At the DFT-HSE06 level, C6H7N3O in No. 15 shows a calculated least direct gap of 4.11 eV and a calculated band gap with spin-orbit coupling of 4.11 eV.
At the DFT-r2SCAN level, Fe2CoIr3 in No. 65 shows a states at Fermi level with spin-orbit coupling of 0.43 per eV per atom and a cohesive energy with spin-orbit coupling of 5.56 eV/atom.